Calculated properties

We ran scalar-relativistic ωB97M-V on an isolated pair of neutral Sc and Hf atoms (lowest electronic state found, relative to the separate atoms) (remark: not checked against measurements; lacks spin-orbit coupling, which matters here) and found that its interaction energy (1 Å apart) is 136.4 eV, its interaction energy (1.1 Å apart) is 86.74 eV, its interaction energy (1.2 Å apart) is 56.07 eV, its interaction energy (1.3 Å apart) is 36.10 eV, its interaction energy (1.4 Å apart) is 23.10 eV and its interaction energy (1.5 Å apart) is 14.43 eV.